Simulation summary

compound	symmetry	method	average volume per atom [A^3/atom]
Sn<sub>2</sub>TiO<sub>4</sub>	No. 135	DFT-PBEsol	15
Ta<sub>2</sub>BC	No. 63	DFT-r2SCAN	11